DFT (r2SCAN) run on DyNi3Al9 (space group R32) finished: highest vibration at Γ, without the longitudinal shift = 432 cm⁻¹, lowest optical vibration = 107 cm⁻¹, root-mean-square frequency of the vibrations = 266 cm⁻¹
Eliashberg theory (on r²SCAN's linear response, with PBEsol's spin-orbit correction) run on Ba3Au4Ga4 (space group Immm) finished: coherence length without defects in r2SCAN, with any correction for spin-orbit coupling = 131 nm, product of λ and the phonons' mean square energy in r2SCAN, with any correction for spin-orbit coupling = 65 meV², logarithmic mean energy of the phonons that couple in r2SCAN, with any correction for spin-orbit coupling = 6.0 meV
r²SCAN+rVV10 run on MoO2F (space group P4/mmm) finished: shear modulus = 92 GPa, Young's modulus = 236 GPa
r²SCAN+rVV10 run on Sn2S3 (space group R-3m) finished: formation energy = -0.45 eV/atom; vs lab value: Sn2S3 (Pnma): formation enthalpy -0.54639 eV/atom (298 K)